DFT results

Q: What does DFT-r2SCAN give for zinc-blende Si0.5Ge0.5?
A: The calculated band gap is 0.81 eV.
In the lab, Si0.5Ge0.5 (alloy, amorphous) shows an optical gap of 1.45 eV (film, hydrogenated a-Si,Ge:H, about 50 at.% Ge, glow discharge, Tauc plot).

Task: estimate the DFT-PBE result for FeTeO4F [No. 15] (remark: not the ground state).
Answer: largest spin moment on one atom 4.179 μB